DFT results

Compound  Space group  Method  Remark  Ru₂CuAl₃–Co₂CuAl₃ mixing energy (P4/mmm endmembers as reference) [meV atom⁻¹]
CoRuCuAl3  I4/mmm  r²SCAN  doubtful  6.922